Crystal; Space group; Method; High-frequency dielectric constant ε∞; Index of refraction; Birefringence δ; Reflectivity below the band gap; Electronic part of the polarisability (αel) [Å³ per formula unit]
orthorhombic Ba4CoTi2O10; Cmce, orthorhombic; hybrid DFT (HSE06); 4.41; 2.10; 0.083; 0.126; 31.5